{"formula": "trigonal ordered Sc0.25In0.25Al0.5N", "sg": "P3m1, No. 156", "case": "In_Sc^× defect, 32-site supercell", "xc": "DFT (PBEsol)", "mean outward shift of the defect site's first shell of neighbours [Å]": 0.056, "largest shift of a host atom [Å]": 0.113}
{"formula": "orthorhombic SrFe2O3", "sg": "Cmmm, No. 65", "case": "(100) facet, film thickness 7.7 Å", "xc": "revPBE", "work function [eV]": 2.50}